First-principles data

Within r2SCAN, Al3Pd12Cr [P4/mmm, no. 123] is found to have a mean Bader basin volume (Cr) of 10.7 Å³, a mean Bader basin volume (Pd) of 16.7 Å³ and a mean Bader basin volume (Al) of 7.3 Å³.
Sn2ZnPdCa [I-4m2, no. 119] was studied in r2SCAN, where its mean Bader basin volume (Ca) equals 15.6 Å³, its mean Bader basin volume (Pd) equals 23.9 Å³, its mean Bader basin volume (Zn) equals 17.6 Å³ and its mean Bader basin volume (Sn) equals 28.4 Å³.
Within r2SCAN, Al2TeS4 [I4/m, no. 87] is found to have a mean Bader basin volume (Al) of 5.3 Å³, a mean Bader basin volume (Te) of 32.3 Å³ and a mean Bader basin volume (S) of 31.1 Å³.
CdCm6Si2S14 [P3, no. 143] was studied in r2SCAN, where its mean Bader basin volume (Cd) equals 15.4 Å³, its mean Bader basin volume (Cm) equals 19.3 Å³, its mean Bader basin volume (Si) equals 5.4 Å³ and its mean Bader basin volume (S) equals 26.0 Å³.
Sn2Mn [Fddd, no. 70] was studied in r2SCAN, where its mean Bader basin volume (Mn) equals 13.9 Å³ and its mean Bader basin volume (Sn) equals 24.4 Å³.
Within r2SCAN, CoNiPd [C2/m] is found to have a mean Bader basin volume (Co) of 10.5 Å³, a mean Bader basin volume (Ni) of 11.2 Å³ and a mean Bader basin volume (Pd) of 15.0 Å³.
Within r2SCAN, AuSc2N [Cmcm, no. 63] is found to have a mean Bader basin volume (Sc) of 10.4 Å³, a mean Bader basin volume (Au) of 26.4 Å³ and a mean Bader basin volume (N) of 14.8 Å³.
Co2Mo [Cmcm, no. 63] was studied in r2SCAN, where its mean Bader basin volume (Mo) equals 13.6 Å³ and its mean Bader basin volume (Co) equals 11.6 Å³.
Within r2SCAN, NbMn4Ga [F-43m] is found to have a mean Bader basin volume (Nb) of 15.2 Å³, a mean Bader basin volume (Mn) of 12.6 Å³ and a mean Bader basin volume (Ga) of 15.2 Å³.
Mg3Pd4Ga2 [P-3m1] was studied in r2SCAN, where its mean Bader basin volume (Mg) equals 5.7 Å³, its mean Bader basin volume (Pd) equals 22.6 Å³ and its mean Bader basin volume (Ga) equals 15.7 Å³.
C5H8FNO2 [P212121, no. 19] was studied in r2SCAN+rVV10, where its mean Bader basin volume (C) equals 7.1 Å³, its mean Bader basin volume (H) equals 4.7 Å³, its mean Bader basin volume (O) equals 16.7 Å³, its mean Bader basin volume (N) equals 10.8 Å³ and its mean Bader basin volume (F) equals 15.1 Å³.
Within r2SCAN+rVV10, Rb2KNaBr4 [P2/m] is found to have a mean Bader basin volume (Rb) of 29.0 Å³, a mean Bader basin volume (K) of 21.2 Å³, a mean Bader basin volume (Na) of 10.7 Å³ and a mean Bader basin volume (Br) of 47.2 Å³.